DFT results

Q: What does DD-PBE0 on HSE06 geometries give for a complex of substitutional Zn on the Al site and a H interstitial in 2H-AlN (charge +1, spin 1/2, about Cs symmetry, nucleus: N with 3 Al at 1.90 to 1.94 Å and 1 Zn at 2.04 Å, with the most spin)?
A: The ¹⁴N isotropic hyperfine coupling constant is 12.4 MHz, the ¹⁴N anisotropic hyperfine constant b (A∥ = a + 2b) is 23.7 MHz, the ¹⁴N NQCC is 4.75 MHz and the spin-up minus spin-down electron count in the atom's Voronoi cell is 0.491 electrons.

Task: estimate the PBEsol on HSE06 geometries result for a complex of substitutional Sc on the Si site and a vacancy on the C sublattice in 4H-SiC (#186) (4H polytype, charge -2, spin 1/2, on the hexagonal site of C and the quasi-cubic site of Si, about Cs symmetry, nucleus: C with 4 Si at 1.85 to 1.90 Å, 3.58 Å from the atom with the most spin, mean of 2 alike).
Answer: ¹³C isotropic hyperfine parameter a_iso 8.62 MHz, anisotropic ¹³C HFC A_aniso (A∥ = A_iso + 2A_aniso) 1.86 MHz and spin-up minus spin-down electron count in the atom's Voronoi cell 0.018 electrons

Task: estimate the rev-vdW-DF2 on r2SCAN+rVV10 geometries result for the reaction Si-H + CH3OH → Si-OCH3 + H2 of one molecule with one Si-H bond in Si40C44H60 model of a-SiC:H at 42 at% H (at one 1.48 Å bond picked as typical, with the attacked Si bonded to 1 H and 3 C, and the leaving H to 1 Si) (remark: not checked against measurements; the glass is a bond-switching model).
Answer: reactant complex energy with respect to the isolated molecule and the empty glass 0.08 eV

Task: estimate the HSE result for a complex of substitutional Al on the In site and substitutional Zn on the In site in bixbyite In2O3 (#206) (charge 0, spin 1/2, on the In site with 6 O at a mean 2.18 Å and the In site with 6 O at a mean 2.19 Å, about C1 symmetry, nucleus: Al with 6 O at 1.91 to 2.02 Å, part of the defect, 1.99 Å from the atom with the most spin) (remark: a lower, rearranged state exists; the isotropic part lacks core polarization).
Answer: a_iso(²⁷Al) -19.3 MHz and ²⁷Al anisotropic hyperfine constant b (A∥ = a + 2b) 0.88 MHz

Task: estimate the ωB97M-V/SMD//B3LYP-D4 result for the aqueous cleavage of the Si-B bond of SiF3-BH3⁻ (a cluster model of boron-doped silicon) by HF2⁻ (3 further explicit waters, etchant at 1 mol/L, associative path) (remark: this method missed its lab check; continuum solvation is poor at so high a charge).
Answer: ΔG‡(25 °C, largest rise from reactants or any earlier minimum) 106.7 kJ mol⁻¹, lg(k/s⁻¹) per bond from Eyring theory at 25 °C and c(etchant) = 1 mol/L -5.9 and log10 k_Eyring (second order, per bond, k in L mol⁻¹ s⁻¹, dilute limit, 25 °C) -5.9

Q: What does transition-state theory on r2SCAN+rVV10 give for the etch step *GaF + *NH + HCl(g) → *GaF-Cl + *NH-H (HCl splitting its H-Cl bond over GaF and NH) on GaN(10-10) with all outermost Ga and N atoms singly capped by F and H respectively (0.99 nm² cell) (remark: not checked against measurements)?
A: The log₁₀[r(1 Torr, 25 °C)/s⁻¹] for reaction from the gas phase (r per free site) is -20.8, the log₁₀[r(1 Torr, 250 °C)/s⁻¹] for reaction from the gas phase (r per free site) is -11.0, the log₁₀[r(1 Torr, 600 °C)/s⁻¹] for reaction from the gas phase (r per free site) is -5.6, the log₁₀[k(25 °C)/s⁻¹] for reaction from the adsorbed complex is -19.3, the log₁₀[k(250 °C)/s⁻¹] for reaction from the adsorbed complex is -6.2 and the log₁₀[k(600 °C)/s⁻¹] for reaction from the adsorbed complex is 0.7.

Q: What does r²SCAN give for N1 Nb1 (#225) (in tension along [211], other stresses relaxed) (remark: in r2SCAN the structure is unstable, or nearly so, even before it's strained)?
A: The length of the most stretched Nb–N bond at 12.5% tensile strain is 2.298 Å, the length of the most stretched Nb–N bond at 15% tensile strain is 2.329 Å, the length of the most stretched Nb–N bond at 17.5% tensile strain is 2.368 Å, the length of the most stretched Nb–N bond at 20% tensile strain is 2.413 Å, the length of the most stretched Nb–N bond at 22.5% tensile strain is 2.465 Å and the length of the most stretched Nb–N bond at 25% tensile strain is 2.524 Å.

Q: What does r²SCAN give for an O vacancy holding one H (charge 0; as H on metal; the missing O was bonded to 1 In, 1 Ga and 2 Zn; nearest metals Ga at 1.9 Å, Zn at 2.0 Å, Zn at 2.3 Å, In at 2.8 Å and Ga at 3.6 Å) in amorphous mixed oxide of indium, gallium and zinc in the atomic proportions 1:3:6 (remark: not checked against measurements; a learned potential made the glass; it may ionize in a larger cell; this form is never the stable one in HSE06)?
A: The standard deviation of the full EPR spectrum due to In, Ga and H hyperfine splittings is 601.1 mT, the square root of the second central moment of the full EPR spectrum due to In, Ga and H hyperfine interactions without the nucleus contributing most is 8.7 mT and the participation ratio (PR) of the spin density as a fraction of a roughly 150-atom cell is 0.038.